Simulation summary

cubic Ir [Fm3̄m, cubic], decohesion at a (111) layer of hafnium atoms substituting for iridium, 3.91 Hf per nm² or 1 per 4 primitive cells of the plane, neutral cell, cut between atomic planes 2.22 Å apart by RPBE on rescaled r2SCAN geometries (remark: the same calculation in r2SCAN missed its lab check) => change in the relaxed work of separation per Hf atom (its segregation energy from the crystal to the new surface, negative if it embrittles) -0.04 eV, relative change in the relaxed work of separation (from the pure crystal's) -0.7 %
amorphous In-Ga-O with In:Ga = 2:1, Ga atom (bonded to 4 O; 1.99 Å from the defect) at an O vacancy (charge 0; the missing O was bonded to 2 In and 1 Ga; nearest metals In at 1.7 Å, In at 1.9 Å, Ga at 2.0 Å, In at 3.6 Å and In at 3.8 Å) by r²SCAN (remark: such values missed their lab check; a learned potential made the glass) => quadrupole coupling C_Q of ⁷¹Ga 22.7 MHz, field-gradient asymmetry η 0.57
amorphous mixed oxide of indium, gallium and zinc in the atomic proportions 2:3:1, O atom (neighbours Ga at 1.87 Å (which has 4 O), In at 2.15 Å (5 O), In at 2.18 Å (6 O); 2.6 Å from the defect) at an O vacancy (charge +2; the missing O was bonded to 1 In and 2 Ga; nearest metals Ga at 2.2 Å, In at 2.3 Å, Ga at 2.4 Å, Ga at 3.4 Å and Zn at 3.5 Å), 1 eV broadening, energy scale calibrated to ZnO's measured peak by r2SCAN with half a core hole (remark: not checked against measurements; a learned potential made the glass) => peak cross-section of the O K-edge absorption (1st of 4 peaks) 1.34 Mb, peak cross-section of the O K-edge absorption (2nd of 4 peaks) 0.99 Mb, peak cross-section of the O K-edge absorption (3rd of 4 peaks) 0.92 Mb, peak cross-section of the O K-edge absorption (4th of 4 peaks) 0.45 Mb
the reaction HCOOH* → CHOH* + O* on Ru(10-15) precovered with 1.8 (EtCp) per nm², 1.69 nm² cell by r2SCAN+rVV10//rev-vdW-DF2 (remark: the same calculation in rev-vdW-DF2 missed its lab check on clean surfaces' barriers; an adsorbed state may be short-lived) => activation barrier from the adsorbed reactant 0.93 eV
second activated complex formed when an aqueous HF₂⁻ ion cleaves the hafnium–oxygen bond of the HfO₂ model compound Hf(OH)₃-OHf(OH)₃, no further explicit waters, etchant at 1 mol/L, a path on which the metal first binds the new group; at this point: Hf-F forms by ωB97M-V/SMD//B3LYP-D4 => Hf-O Wiberg bond order (bond to the leaving group) 0.96, Hf-F Wiberg bond order (forming bond) 0.06
β-Si₃N₄(0001) slab terminated by 6.0 NH₂ and 6.0 NH per square nanometer of surface, surface N atom (bonded to H and Si, and to Si of the adsorbate; accepting an H bond from N, donating an H bond to N; level with the adsorbate-free surface's top heavy atom) beside the adsorbed product of the step N-SiH(NMe2)2* + H → N-SiH(NMe2)(NMeCH2)* + H2 (earlier: SiH(NMe2)3 binds at N-H and loses NMe2 as HNMe2), coverage 0.67 per nm² by r2SCAN+rVV10 (remark: the product may have lower forms) => bond length N-H 1.03 Å, bond length N-Si 1.73 Å, bond length N-Si (to the adsorbate) 1.70 Å, hydrogen-bond length from H to its acceptor (accepted from N) 2.38 Å, hydrogen-bond length from H to its acceptor (donated to N) 1.95 Å
hydroxylated α-Al2O3(0001), with 15.3 bridging OH per nm², reaction O-SiH(NMe2)2* + H2O → O-SiH(NMe2)(OH)* + HNMe2 (co-reactant's ligand exchange; following O-H* + SiH(NMe2)3 → O-SiH(NMe2)2* + HNMe2; the grafted Si is bonded to one O of the surface), 1.37 nm² cell by RPBE//r2SCAN+rVV10 (remark: r2SCAN+rVV10 missed its lab check on barriers; a higher saddle may lie on the way) => activation barrier (from the adsorbed state) 1.88 eV, transition-state energy (relative to the separated reactants) 1.61 eV, reverse barrier (from the adsorbed products) 2.69 eV
amorphous In-Zn oxide (In:Zn = 1:2), O atom (bonded to 1 In and 3 Zn; 3.75 Å from the defect) at interstitial H (charge +1; as a hydroxyl; nearest metals Zn at 2.4 Å, Zn at 2.4 Å, Zn at 2.5 Å, Zn at 2.6 Å and In at 2.6 Å) by LAK on r2SCAN geometries (remark: such values missed their lab check; a learned potential made the glass; the sign means little, as η is near 1) => quadrupole coupling C_Q of ¹⁷O 2.55 MHz
polar o-ZrO₂ with 6.25% of the cations replaced by Nd and 1.56% of the O sites left vacant as compensation, clamped to the polar phase's (001) plane at 0% biaxial strain, in its own lowest orientation, one quasi-random Zr30Nd2O63 cell by r²SCAN (remark: not checked against measurements) => shortest edge of the pseudocubic cell 5.096 Å, middle edge of the pseudocubic cell 5.137 Å, longest edge of the pseudocubic cell 5.311 Å
regular germanium-germanium bond near the interface of GeO₂ on Ge(001), 1.1 Å into the Ge from interface 1, total charge 0, reaction: Ge-Ge + HCl → Ge-Cl + H-Ge by r2SCAN+rVV10 (remark: one path at one site in one model; may include a change elsewhere in the stack; an end point may not be fully relaxed; not checked against measurements) => energy of the initial state relative to the neutral site alone and HCl in the gas 0.21 eV, energy of the transition state relative to the neutral site alone and HCl in the gas 2.03 eV
zircon-type ZrSiO₄, F in an interstitial position (Fᵢ), in the lowest form on its migration path by PBEsol (remark: a rival form or path lies close; not checked against measurements) => relaxation volume (charge +1, Fermi level at the valence band top) 7.6 Å³, relaxation volume (charge +1, Fermi level at the conduction band bottom) 11.8 Å³
gas-phase dissociative ionization e⁻ + V(NtBu)Cl3 → VCl3 + NtBu⁺ (rearranged) + 2 e⁻ by B2GP-PLYP-D3(BJ)//ωB97X-D3(BJ) (remark: not checked against measurements; the double hybrid and the other functionals disagree) => thermochemical threshold energy at 0 K 11.24 eV